First-principles data

- Mn$_2$Pd$_3$Pt$_3$ in Pmmm: r²SCAN D(E$_F$) with spin-orbit interaction 0.83 per eV per atom
- RbGd$_2$CuSeS$_3$ in Cmcm: r²SCAN n-type DOS effective mass 1.3 m_0, effective density of states at the conduction band edge at 300 K 3.6e+19 per cm³, gap to the next-higher conduction band in the same spin channel 0.00 eV, m$_h$* 0.97 m_0, valence-band density-of-states effective mass 1.6 m_0, effective density of states for holes at T = 300 K 4.9e+19 per cm³
- Tl3LaNp2Se6 in C2/m: r2SCAN+rVV10 electron effective mass along the a axis 0.42 m_0, m$_e$* along b 0.52 m_0, electron effective mass perpendicular to the ab plane 2.6 m_0
- hexagonal LiBH4 in P63mc: r2SCAN shifted to the HSE06 gap RI (long-wavelength limit) 1.53, high-frequency dielectric constant 2.35, RI at 589 nm 1.55, birefringence Δn at long wavelengths 0.026, optical birefringence at 589 nm 0.027, Abbe number 48
- Np$_3$As$_4$ in I$\bar{4}$3d: r²SCAN total magnetic moment per atom 0.00 μB/atom; vs measured: saturation moment per atom = 0.57 μB (magnetization)
- Zr$_4$NiSn in P4/mcc: r²SCAN Ni local moment 0.13 μB
- HfMoGa$_6$ in P4/mmm: r²SCAN PDOS(E$_F$) of hafnium 5d orbitals per eV per atom of Hf 0.51, PDOS(E$_F$) of molybdenum 4d orbitals per eV per atom of Mo 1.39, PDOS(E$_F$) of gallium 4s orbitals per eV per atom of Ga 0.027, PDOS(E$_F$) of gallium 4p orbitals per eV per atom of Ga 0.11
- Cs$_4$AgAuSb$_2$ in C2/m: r2SCAN+rVV10 occupation n_5p per Cs atom 6.0, barycentre of the filled part of the Cs 5p band referenced to the valence band edge E$_v$ -9.73 eV, occupation n_4d per Ag atom 9.9, barycentre of the filled part of the Ag 4d band referenced to the valence band edge E$_v$ -4.09 eV, occupation n_5d per Au atom 9.8, barycentre of the filled part of the Au 5d band referenced to the valence band edge E$_v$ -3.58 eV
- Sc2RuAg3 in P4/mmm: r²SCAN avg. Bader vol. (Sc) 10.9 Å3, avg. Bader vol. (Ru) 24.9 Å3, avg. Bader vol. (Ag) 20.0 Å3
- Ni$_7$Al$_3$ in C2/m: r²SCAN occupation n_3d per Ni atom 8.9, band center ε_3d − E$_F$ of occupied Ni states -1.96 eV, occupation n_3p per Al atom 2.4, band center ε_3p − E$_F$ of occupied Al states -4.30 eV
- VFe$_2$ in I4/mmm: r²SCAN V–Fe nearest-neighbor distance 2.52 Å
- SrCF in C2/m: r²SCAN formation energy per atom -2.18 eV atom⁻¹
- CuCr$_2$O$_4$H in P$\bar{6}$m2: r2SCAN+U electron mass m* in the basal (ab) plane 1.5 m_0, effective electron mass in the c direction 2.0 m_0
- BaSi2-type BaGe$_2$: HSE theoretical VBM–CBM gap 0.99 eV; vs measured: band gap = 1.0 eV (orthorhombic)
- Ba$_2$Sc$_2$O$_5$ in Pbam: r²SCAN occupation n_5p per Ba atom 5.9, barycentre of the filled part of the Ba 5p band referenced to the valence band edge E$_v$ -10.71 eV, occupation n_3d per Sc atom 1.3, barycentre of the filled part of the Sc 3d band referenced to the valence band edge E$_v$ -2.11 eV, occupation n_2p per O atom 5.2, barycentre of the filled part of the O 2p band referenced to the valence band edge E$_v$ -1.63 eV
- MgHfPd$_2$Ga$_2$ in P$\bar{3}$m1: r²SCAN occupation n_5d per Hf atom 3.1, band center ε_5d − E$_F$ of occupied Hf states -2.57 eV, occupation n_4d per Pd atom 9.3, band center ε_4d − E$_F$ of occupied Pd states -3.64 eV, occupation n_4s per Ga atom 1.2, band center ε_4s − E$_F$ of occupied Ga states -6.82 eV
- MnGeOSe in P4/nmm: r2SCAN+rVV10 occupation n_3d per Mn atom 5.3, barycentre of the filled part of the Mn 3d band referenced to the valence band edge E$_v$ -3.01 eV, occupation n_4s per Ge atom 1.7, barycentre of the filled part of the Ge 4s band referenced to the valence band edge E$_v$ -6.91 eV, occupation n_4p per Ge atom 1.4, barycentre of the filled part of the Ge 4p band referenced to the valence band edge E$_v$ -4.35 eV
- Tl$_6$SCl$_4$ in P4/mnc: r2SCAN+rVV10 shifted to the HSE06 gap theoretical E$_{onset}$ − E$_g$ 0.23 eV, lowest photon energy with direct absorption coefficient α$_{dir}$ ≥ 10 μm⁻¹ 2.96 eV, direct contribution to the absorption coefficient at 589 nm 0.00 per μm, photovoltaic efficiency limit of a 0.5 μm film from direct optical transitions 14.3 %
- C12H10O2 in P21/c: r2SCAN+rVV10 m$_e$* 2.60 m_0
- ScNbCo2Sb2 in Pmn21: r²SCAN principal component of the electric field gradient at the scandium site 0.84 ×10²¹ V/m², Sc quadrupolar asymmetry parameter η$_Q$ 0.20, modulus of the scandium nuclear quadrupole coupling e²Qq/h 4.45 MHz, highest pure quadrupole resonance frequency of scandium 0.951 MHz, principal component of the electric field gradient at the niobium site -1.14 ×10²¹ V/m², Nb quadrupolar asymmetry parameter η$_Q$ 0.49
- Lu(SeO$_3$)F in P2$_1$/m: r²SCAN principal component of the electric field gradient at the fluorine site 4.58 ×10²¹ V/m², F quadrupolar asymmetry parameter η$_Q$ 0.22
- YCuSnTe$_3$ in Pnma: HSE theoretical E$_g$^dir 1.63 eV, theoretical band-gap energy (incl. SOC) 1.02 eV, theoretical min. direct gap (incl. SOC) 1.43 eV
- Zr$_2$CuSi$_4$ in Cmcm: r²SCAN average interband ε₂ between 800 and 2500 nm 33
- InZr$_4$Se$_8$ in R$\bar{3}$m: r2SCAN+rVV10 incompressibility 22 GPa